First-principles data

Calculations on K2CuAs (Cmcm) with GGA-PBEsol yield a hole conductivity effective mass (directional harmonic mean) of 1.778 m₀. With r²SCAN, we obtain for Cs2NaBiI6 (Fm-3m) (+0.75% biaxial strain in the (111) plane) (remark: doubtful) a hole conductivity effective mass (directional harmonic mean) of 1.023 m₀. Calculations on ordered Ga0.5Al0.5As (Cm) (-0.8% uniaxial strain along [100]) with TPSS yield a hole conductivity effective mass (directional harmonic mean) of 0.182 m₀. With mBJ, we obtain for ZnSe (R3m) (on the lattice of ZnS) a hole conductivity effective mass (directional harmonic mean) of 0.412 m₀. In experiments on unstrained ZnSe (F-43m), the hole mass is 0.6 m_e (density-of-states). Calculations on ordered GaTe0.25Se0.75 (P3m1) (+1% biaxial strain in the (0001) plane, other dimensions held) with PBE+D3 yield a hole conductivity effective mass (directional harmonic mean) of 0.156 m₀, a strain-induced change in total energy of 1.754 meV atom⁻¹ and an average in-plane stress (tensile positive) of 0.977 GPa. With PBE+D3(BJ), we obtain for WSTe (R3m) a hole conductivity effective mass (directional harmonic mean) of 0.787 m₀. With GGA-PBE, we obtain for ScSn2NbO6 (Amm2) a hole conductivity effective mass (directional harmonic mean) of 0.608 m₀, a G_Hill of 27.92 GPa and a Hill-averaged Young's modulus of 75.13 GPa. With GGA-PBEsol, we obtain for MgPb2S2Se (Imm2) (-1.5% biaxial strain in the (001) plane) (remark: doubtful) a hole conductivity effective mass (directional harmonic mean) of 0.283 m₀. With GGA-PBEsol, we obtain for ordered CdSe0.5S0.5 (P-4m2) (-1% uniaxial strain along [100]) a hole conductivity effective mass (directional harmonic mean) of 0.192 m₀, a strain-induced change in total energy of 0.473 meV atom⁻¹ and an applied uniaxial stress (σ > 0 for tension) of -0.491 GPa. Calculations on ordered In0.25Ga0.75N (P3m1) (-2% uniaxial strain along [0001]) with GGA-PBEsol yield a hole conductivity effective mass (directional harmonic mean) of 0.420 m₀, a strain-induced change in total energy of 5.052 meV atom⁻¹ and an applied uniaxial stress (σ > 0 for tension) of -6.043 GPa. Calculations on GaAlWO6 (P-421m) with GGA-PBE yield a hole conductivity effective mass (directional harmonic mean) of 1.741 m₀. Calculations on ordered MoSe1.5Te0.5 (P-3m1) with r²SCAN yield a hole conductivity effective mass (directional harmonic mean) of 1.456 m₀. Calculations on Mg4Zn3O7 (R3m) (at 2 GPa) with PBEsol+D3 yield a hole conductivity effective mass (directional harmonic mean) of 1.225 m₀. With MS2, we obtain for Pb2SnGeF8 (P4mm) a hole conductivity effective mass (directional harmonic mean) of 2.507 m₀. With PBE+D4, we obtain for 4H-ZnS a hole conductivity effective mass (directional harmonic mean) of 0.409 m₀. As measured, ZnS (phase not stated) has a hole mass of 0.58 m_e (300 K, zincblende and wurtzite not distinguished). With RPBE, we obtain for Li2TaNbO6 (P4/m) a hole conductivity effective mass (directional harmonic mean) of 1.810 m₀.